Calculated properties

Q: What does HSE03 give for a (100) slab of La$_4$N$_2$S$_3$ (space group #58) (t$_{film}$ = 13.6 Å) (remark: doubtful: the cells may differ in a second way, such as a distortion that only some of them made, so their differences needn't come from the stated change)?
A: The calculated E$_{gap}$ is 0.89 eV.

Task: estimate the PBE result for a sheet of TaS2 (space group R-3m) (1 layer).
Answer: calculated E$_{gap}$ 0.00 eV

Task: estimate the r2SCAN result for a (001) slab of ThGe$_2$ (space group #63) (t$_{film}$ = 6.0 Å) (remark: doubtful).
Answer: density of states N(E) averaged over approximately E$_F$ ± 0.2 eV 0.456 states/eV per atom

Q: What does PBE+D3(BJ) give for an atomically thin sheet of CrTiI$_6$ (space group #146) (2 monolayers)?
A: The cleavage energy is 0.29 J/m2.

Q: What does HSE06@PBE give for a (001) slab of rock-salt ZnO (space group #225) (t$_{film}$ = 6.5 Å)?
A: The calculated smallest direct gap is 3.483 eV.
In the lab, bulk ZnO (wurtzite, P63mc) shows a band gap of 3.37 eV (bulk).

Task: estimate the r²SCAN+D3(BJ) result for AlBPN (space group #24).
Answer: calculated E$_{gap}$ 0.97 eV

Task: estimate the SevenNet-0 (machine-learned potential) result for NbTaLiNaO$_6$ (space group #146).
Answer: incompressibility 92 GPa

Task: estimate the PBE result for willemite-II Si$_3$N$_4$ (remark: doubtful).
Answer: ΔH$_f$ -1.00 eV atom⁻¹
Measurements on Si3N4 (β, P63) find a formation enthalpy of -827.8 kJ/mol.

Task: estimate the HSE06@PBE result for β-Sn$_3$N$_4$.
Answer: calculated smallest direct gap 1.299 eV
As measured, Sn3N4 (γ, spinel, Fd-3m) has a band gap of 1.6 eV (direct, approximate).

Q: What does PBEsol give for Pb$_2$SnSiCGe$_3$ (space group #38)?
A: The ΔH$_f$ is 0.50 eV atom⁻¹.

Task: estimate the PBEsol result for a (001) film of Co2GaAs (about 9 Å thick (on the ordered crystal's own axes), with Pt for the outermost Co) (remark: doubtful).
Answer: work function Φ 4.90 eV

Task: estimate the MACE-MPA-0 (machine-learned potential) result for a (100) slab of NiPdSi$_2$ (space group #31) (t$_{film}$ = 10.2 Å).
Answer: surface energy σ 1.54 J/m2

Task: estimate the HSE06 result for a (11$\bar{2}$0) slab of HgCdBeSe$_3$ (space group #156) (t$_{film}$ = 4.1 Å).
Answer: conduction band minimum below the vacuum level 3.59 eV

Q: What does PBE+D3(BJ) give for an atomically thin sheet of Nb$_2$NiS$_5$ (space group #63) (1-layer)?
A: The cleavage energy is 0.47 J/m2.

Q: What does PBE give for a (0001)-oriented film of Cu (approximately 15 Å thick, with Pd on the outermost Cu sites)?
A: The density of states N(E) averaged over approximately E$_F$ ± 0.2 eV is 0.382 states/eV per atom.

Q: What does PET-OMat-S (machine-learned potential) give for the (100) surface of CsPbBr3 (space group I4/mcm) (8.3 Å film)?
A: The surface energy σ is 0.08 J/m2.